Calculated properties

Crystal & Case & Theory & Remark & d33,f (clamped film, out-of-plane) [pm/V] \\
\hline
wurtzite AlN alloyed with Y at 33.3% of the cation sites & (0001) film, equibiaxial strain -2%, one SQS realization (Al32Y16N48), single polarization domain & DFT (LDA) & the same calculation in r2SCAN+rVV10 missed its lab check & 7.22 \\
polar orthorhombic (Pca21) HfO2 & (011) film at +2% biaxial strain, single domain, axis 1 the long one and 3 along the polarization as counted from fluorite & DFT (LDA) & not checked against measurements & -2.22 \\